A (010) surface slab of FeNiB2 (thickness t ≈ 9 Å (ordered-cell indices), Mn substitution at the outermost Fe sites) was studied in GGA-PBEsol, where its work function equals 5.09 eV.